| compound | symmetry | case | method | remark | result |
|---|---|---|---|---|---|
| ruthenium metal (Ru) | - | (0001) film, roughly 9 Å in thickness, outermost Ru sites occupied by Pt | r2SCAN meta-GGA | - | WF 5.43 eV |
| Al2BP3 | I-4m2 | (100) surface, 5.4 Å film | PBE+D3 | - | calculated E_gap 0.00 eV |
| RuNiSi2 (ruthenium nickel silicide) | P4/mmm, No. 123 | (110) slab, film 4.1 angstroms in thickness | DFT (PBEsol) | - | density of states within about 0.2 eV of the Fermi energy 0.426 states/eV per atom |
| Ti2VCN2(11-20) | P3m1, No. 156 | film 8.9 angstroms in thickness | DFT-LDA | - | WF 3.88 eV |
| Ga3AlN4 (gallium aluminum nitride) | Cm, No. 8 | (010) slab, film 4.7 angstroms in thickness | DFT-LDA | - | VBM depth below vacuum 5.77 eV |
| Pt-Ni-Al compound PtNiAl2 | Pmn2_1, No. 31 | (100) slab, film 4.1 angstroms in thickness | DFT (PBEsol) | doubtful | density of states within about 0.2 eV of the Fermi energy 0.380 states/eV per atom |
| Al6AsP3Sb2 | C2, No. 5 | - | DFT (PBEsol) | - | D_calc 3.368 g cm⁻³; average distance from each atom to its closest neighbor 2.443 Å; unit-cell edge length a 5.735 Å; lattice parameter b 17.18 Å; cell length c 5.735 Å; conventional unit-cell parameter β 90.01 ° |
| PdNiSi2 (palladium nickel silicide) | P2_1/m, No. 11 | (010) slab, film 3.4 angstroms in thickness | DFT (PBEsol) | doubtful | density of states within about 0.2 eV of the Fermi energy 0.536 states/eV per atom |